Computed values

## clean Co(0001) surface, reaction CoCp2 → Co(C5H5)* + C5H5* (CoCp2 = bis(cyclopentadienyl)cobalt) at a full inhibitor layer of (dimethylamino)trimethylsilane (bound by SiMe3(NMe2) → SiC5H14N* + ½ H2; 2.0 per nm²), less one molecule per cell,, 1.47 nm² cell
r2SCAN+rVV10 results
remark: not checked against measurements; from a constrained structure, not a true saddle; the inhibitors move aside, over an unknown barrier
saddle-point energy relative to the isolated reactants: 0.06 eV
activation barrier from the adsorbed state: 1.20 eV
change in transition-state energy on inhibition, inhibited minus uninhibited, most favourable site on each surface: 1.24 eV

## amorphous InGaZnO4 of low density (5.53 g/cm³), O atom (bonded to 2 In, 1 Ga and 1 Zn; 3.53 Å from the defect) at interstitial H (charge -1; as H on metal; nearest metals Zn at 1.6 Å, Zn at 1.7 Å, In at 3.2 Å, In at 3.4 Å and Zn at 3.4 Å)
HSE06 on r2SCAN geometries results
remark: such values missed their lab check; a learned potential made the glass; usually not the lowest form at this charge
¹⁷O C_Q: 5.43 MHz